Simulation summary

freestanding Hf0.5Zr0.5O2 membrane with (101) faces and 2 cation layers, derived from the tetragonal P42/nmc polymorph, Miller indices referred to a 3.6 × 3.6 × 5.2 Å cell, alternating Hf and Zr planes, 4 O each replaced by 2 F per surface per 45 Å² cell; HSE06 on r2SCAN+rVV10 geometries (remark: not checked against measurements; the film left that phase as it relaxed, and what it became depends on the search; the phase may yet survive in DFT; the k-mesh can miss a band edge); ionization energy averaged over both surfaces 11.14 eV; mean of the top- and bottom-surface EAs 4.40 eV; calculated band-gap energy (counting any surface states) 6.74 eV
polar o-phase (Pca21) ZrO2 (011) film with 5 layers of metal ions and vacuum on both sides, polar axis: c, adsorbates: none; r2SCAN+rVV10 (remark: not checked against measurements; it may have no barrier to the lower form; only metastable; the k-mesh can miss a band edge); ionization potential of the positively poled surface 4.88 eV; E_vac − E_VBM at the negative polar surface 6.19 eV; E_vac − E_CBM at the positive polar face 1.85 eV; electron affinity (negative polarization face) 3.17 eV; calculated band-gap energy (counting any surface states) 3.03 eV